Computed values

Within rev-vdW-DF2//r2SCAN+rVV10, Hf(NO3)4 adsorbed on a full inhibitor layer of acetic acid (bound by AcOH + OH* → C2H3O2* + H2O; 3.4 per nm²), less one molecule per cell, on amorphous SiO2 surface bearing 4.1 OH groups per nm² (cell footprint 1.45 nm²) (remark: not checked against measurements; one patch of a glass that a learned potential made; the slab has a lower form) is found to have a molecular adsorption energy (negative if bound) of -1.21 eV.

Within HSE06-D3(BJ)//r2SCAN+rVV10, butanethiol adsorbed on (2×1)-reconstructed Si(100) with each dimer capped by one OH and one H (OH groups all on the same side of the row) (cell footprint 1.18 nm²) (remark: not checked against measurements) is found to have a molecular adsorption energy (negative if bound) of -0.71 eV.

(1-ethyl-1,4-cyclohexadiene)(ethylbenzene)ruthenium adsorbed on a full inhibitor layer of trimethoxy(propyl)silane (bound by Si(nPr)(OMe)3 → SiC5H13O2* + CH3O*; 1.7 per nm²) on pristine (100) surface of TiN (cell footprint 1.78 nm²) was studied in r2SCAN+rVV10 (remark: not checked against measurements; its electronic state is in doubt), where its molecular adsorption energy (negative if bound) equals -0.69 eV.

Within rev-vdW-DF2//r2SCAN+rVV10, (cyclopentadienyl)trimethoxohafnium adsorbed on a full inhibitor layer of acetic acid (bound by AcOH → C2H3O2* + ½ H2; 7.4 per nm²), less one molecule per cell, on bare W(110) (1.48 nm² cell) (remark: not checked against measurements) is found to have a molecular adsorption energy (negative if bound) of -0.20 eV.

(tert-butyl)phosphine adsorbed on amorphous Si3N4, surface groups: 4.3 NH2/nm² + 4.3 NH/nm² (cell footprint 1.16 nm²) was studied in rev-vdW-DF2//r2SCAN+rVV10 (remark: not checked against measurements; one patch of a glass that a learned potential made; the slab has a lower form), where its molecular adsorption energy (negative if bound) equals -0.47 eV.

MoO2Cl2 adsorbed on a full inhibitor layer of 1,2,4-triazole (bound by triazole + OH* → C2H2N3* + H2O; 2.7 per nm²) on amorphous Al2O3 with 7.2 OH per nm² (1.11 nm² cell) was studied in HSE06-D3(BJ)//r2SCAN+rVV10 (remark: not checked against measurements; one patch of a glass that a learned potential made; the slab has a lower form), where its molecular adsorption energy (negative if bound) equals -1.39 eV.

Within rev-vdW-DF2//r2SCAN+rVV10, H2 adsorbed on Ru(0001) with 1 ML of H in fcc hollow sites (cell footprint 1.01 nm²) (remark: not checked against measurements) is found to have a molecular adsorption energy (negative if bound) of -0.04 eV.

Within r2SCAN+rVV10, (dimethylamino)dimethyl(3,3,3-trifluoropropyl)silane adsorbed on clean Mo(110) surface (cell footprint 1.12 nm²) is found to have a molecular adsorption energy (negative if bound) of -1.48 eV.

Within r2SCAN+rVV10, tricarbonyl(trimethylenemethane)ruthenium adsorbed on a full inhibitor layer of pivalic acid (bound by tBuCOOH → C5H9O2* + ½ H2; 3.4 per nm²) on bare Cu(111) (1.48 nm² cell) (remark: not checked against measurements) is found to have a molecular adsorption energy (negative if bound) of -0.46 eV.

Bis(cyclopentadienyl)dimethylhafnium adsorbed on a full inhibitor layer of bis(dimethylamino)dimethylsilane (bound by SiMe2(NMe2)2 + H* → SiC4H12N* + C2H7N; 1.7 per nm²), less one molecule per cell, on amorphous HfO2 with 6.7 OH per nm² (1.19 nm² cell) was studied in r2SCAN+rVV10 (remark: not checked against measurements; one patch of a glass that a learned potential made), where its molecular adsorption energy (negative if bound) equals -1.17 eV.

Within rev-vdW-DF2//r2SCAN+rVV10, tricarbonyl(trimethylenemethane)ruthenium adsorbed on a full inhibitor layer of acetic acid (bound by AcOH + OH* → C2H3O2* + H2O; 5.7 per nm²) on wurtzite CoO(0001) with 5.7 bridging OH per nm² (a model of cobalt's native oxide) (1.40 nm² cell) (remark: not checked against measurements; this method nearly closes the oxide's gap) is found to have a molecular adsorption energy (negative if bound) of -0.36 eV.

MoO2Cl2 adsorbed on a full inhibitor layer of ethanol (bound by EtOH + OH* → C2H5O* + H2O; 4.1 per nm²), less one molecule per cell, on amorphous TiO2 surface bearing 4.1 OH groups per nm² (cell footprint 1.46 nm²) was studied in r2SCAN+rVV10 (remark: not checked against measurements; one patch of a glass that a learned potential made), where its molecular adsorption energy (negative if bound) equals -1.50 eV.

Within HSE06-D3(BJ)//r2SCAN+rVV10, bis(ethylcyclopentadienyl)ruthenium adsorbed on a full inhibitor layer of trimethoxy(propyl)silane (bound by Si(nPr)(OMe)3 + H* → SiC5H13O2* + CH4O; 2.0 per nm²) on W native oxide, modeled as a-WO3 with 4.1 OH/nm² (cell footprint 1.46 nm²) (remark: not checked against measurements; one patch of a glass that a learned potential made) is found to have a molecular adsorption energy (negative if bound) of -0.88 eV.